Computed values

| Crystal | Space group | Case | Theory | Result |
|---|---|---|---|---|
| Al1 Co2 Ti1 | P4/mmm | -2.4% uniaxial strain along [001], other dimensions held | DFT-PBEsol | mean density of states in a window of roughly ±0.2 eV centred on E_F 0.622 states/eV per atom; average Fermi velocity 3.142 10⁵ m/s; elastic strain energy 8.346 meV/atom; stress along the uniaxial loading direction (positive for tension) -8.920 GPa |
| TiMo2Si2C5 | R3m | - | optB86b-vdW | mean density of states in a window of roughly ±0.2 eV centred on E_F 0.432 states/eV per atom |
| Ge1 In2 Te4 | - | two-dimensional crystal, -1.5% biaxial strain in its plane | WC | mean density of states in a window of roughly ±0.2 eV centred on E_F 0.225 states/eV per atom |
| ordered Ga₀.₅Al₀.₅ | Cm | - | DFT (LDA) | mean density of states in a window of roughly ±0.2 eV centred on E_F 0.385 states/eV per atom |
| Se4 Sn1 Zr1 | - | two-dimensional crystal, -1% uniaxial strain along a shortest lattice vector | DFT-PBEsol | mean density of states in a window of roughly ±0.2 eV centred on E_F 0.191 states/eV per atom; elastic strain energy 0.559 meV/atom; uniaxial stress (tension positive) -0.480 N/m |
| ZnSiN2 | P-6m2 | - | DFT-PBE | mean density of states in a window of roughly ±0.2 eV centred on E_F 0.091 states/eV per atom |
| ordered Hf₁.₅Zr₁.₅C₂ | P3m1 | on the lattice of Hf3Ti3C4 | DFT-r2SCAN | mean density of states in a window of roughly ±0.2 eV centred on E_F 0.180 states/eV per atom |
| SiC | P63/mmc | - | PBEsol+D3(BJ) | mean density of states in a window of roughly ±0.2 eV centred on E_F 0.113 states/eV per atom; energy relative to the P63mc phase 652.0 meV/atom |